DFT results

We ran r2SCAN+U on tetragonal Mn4O10V in P4_2/mnm, No. 136 and found that its shear modulus is 126 GPa and its Young's modulus is 322 GPa.